Computed values

Ba1 K4 S12 Y6 (No. 12); r²SCAN+rVV10; modulus of elasticity in shear 28 GPa; modulus of elasticity in tension 69 GPa
LaB3O6 (C2/c), (001) surface, against: Si; band alignment (HSE06, as a correction to r²SCAN); HSE06 electron injection barrier from Si 4.00 eV; HSE06 valence band offset Ev(Si) − Ev(material) 2.26 eV; minimum band offset relative to silicon (HSE06) 2.26 eV
Cd1 O3 Zn2 (No. 36); r²SCAN; ΔEf -1.5 eV atom⁻¹
N14 Sc8 Ti7 (No. 166); r²SCAN; ΔEf -2.0 eV atom⁻¹
orthorhombic yttrium molybdate (No. 60); r²SCAN; density 3.08 g/cc; decomposition energy (negative if stable) 8 meV atom⁻¹; E_coh per atom 6.19 eV atom⁻¹; vs experiment: Y2Mo3O12 (tetragonal, P-421m): density 4.79 g/cm³
Ga2 Ru2 Th1(010) slab (No. 70); r²SCAN; WF 4.2 eV
N11 Tb6 Zr6 (No. 12); r²SCAN, for its lowest face; E_surf 1.33 J/m²; WF 2.24 eV
I1 K1 O6 Ti1 (No. 149); r²SCAN+rVV10; modulus of elasticity in shear 28 GPa; modulus of elasticity in tension 73 GPa